Calculated properties

TiVCAs [P-3m1] | r2SCAN | rigidity modulus: 134 GPa | Young's modulus of elasticity: 327 GPa | Poisson ratio (ν): 0.23 | density: 6.19 g/cm^3 | bulk modulus under hydrostatic loading: 199 GPa | universal anisotropy index A^U: 0.28
MnSc$_{2}$HfS$_{6}$ [R3] | r2SCAN | rigidity modulus: 36.7 GPa | Young's modulus of elasticity: 96.1 GPa | Poisson ratio (ν): 0.31 | density: 4.11 g/cm^3 | bulk modulus under hydrostatic loading: 83.8 GPa | universal anisotropy index A^U: 0.05
HoRuB2 [Pnma] | r2SCAN | rigidity modulus: 118 GPa | Young's modulus of elasticity: 296 GPa | Poisson ratio (ν): 0.25 | density: 9.76 g/cm^3 | bulk modulus under hydrostatic loading: 197 GPa | universal anisotropy index A^U: 0.15
TaV$_{3}$Mo$_{8}$ [Cmmm] | r2SCAN | rigidity modulus: 97.0 GPa | Young's modulus of elasticity: 257 GPa | Poisson ratio (ν): 0.33 | density: 10 g/cm^3 | bulk modulus under hydrostatic loading: 249 GPa | universal anisotropy index A^U: 0.48